| Compound | Space group | Case | Method | Remark | Result |
|---|---|---|---|---|---|
| sphalerite-type GaN with Gd occupying 16.7% of the cation sublattice | - | fully relaxed Ga₄₀Gd₈N₄₈ supercell, one special quasi-random structure | LDA | not checked against measurements | cell length a 4.584 Å |
| the aqueous cleavage of the Si-O bond of Si(OSiH3)2(CH3)-OSiH3 (a cluster model of a low-k organosilicate) by water (helped by H2PO4⁻) | - | 3 further explicit waters, etchant at 1 mol/L, associative path | r2SCAN-D4/SMD//B3LYP-D4 | this method missed its lab check; the change with temperature is unreliable | log10 of the reaction rate per bond in 1/s from the Eyring equation at 80 °C with 1 M etchant -1.2; log10 of the reaction rate per bond in 1/s from the Eyring equation at 160 °C with 1 M etchant -0.5 |
| bare β-Si3N4(0001) | - | N atom (in C9H24HfN3; bonded to 2 C and Hf, and to Si of the surface; N-C 1.45 to 1.49 Å, N-Hf 2.28 Å, N-surface Si 1.81 Å) of the adsorbed product of the step Hf(NEtMe)4 → Hf(NEtMe)3* + NEtMe*, coverage 0.67 per nm² | HSE06 ΔSCF on r2SCAN+rVV10 geometries | its lab check passed, but had no case like this; the surface is metastable, as it has a lower form; the product may have lower forms | N 1s BE (vs. E_vac of the adsorbate-free surface, one-point calibration to experiment) 405.60 eV; ΔBE(N 1s) vs. the substrate peak 2.95 eV |
| AuAl₂ (purple plague) | Fm3̄m, cubic | chlorine trapped by the aluminum vacancy, Cl with 4 Au and 6 Al neighbors, including Al vacancy formation, chemical potentials from gaseous Cl₂ for Cl and the pure element for Al | r2SCAN+rVV10 on rescaled r2SCAN geometries | not checked against measurements | dissolution energy neglecting zero-point vibrations 1.77 eV; energy of solution corrected for zero-point vibrations using r2SCAN frequencies 1.78 eV |